{"formula": "amorphous Si87Zr13 oxynitride with 57% N", "xc": "r2SCAN+rVV10", "remark": "a learned potential made the glass; this method failed its lab check; its conductivities tend to be low", "600 K thermal conductivity by the Allen-Feldman (AF) method [W/m·K]": 1.34}
{"formula": "amorphous Si67N23H10 at 2.348 g/cm³", "xc": "r2SCAN+rVV10", "remark": "a learned potential made the glass", "Young's modulus [GPa]": 123.611, "⟨CN⟩": 3.704, "average nearest-neighbor bond length [Å]": 2.110, "formation energy E_f [eV per atom]": -0.230, "calculated pressure [GPa]": -1.470}
{"formula": "amorphous Al51Si49 oxynitride with 43% N", "xc": "r2SCAN+rVV10", "remark": "a learned potential made the glass", "specific heat capacity in the harmonic approximation at 500 K [kJ/(kg K)]": 0.985, "specific heat capacity in the harmonic approximation at 600 K [kJ/(kg K)]": 1.05}
{"formula": "amorphous La15.1Ta8.6Si7.2Hf3.4O65.6", "xc": "r2SCAN+rVV10", "remark": "a learned potential made the glass", "mass density [g cm⁻³]": 6.29}